Q: What does PET-OMat-S (machine-learned potential) give for Y3Sc2InN6 (P2/m)?
A: The atomic volume is 13.5 Å^3/atom.

Task: estimate the DFT (PBE) result for Ni3Ga4 (C2/m).
Answer: mean density of states in a window of roughly ±0.2 eV centred on EF 0.475 states/eV per atom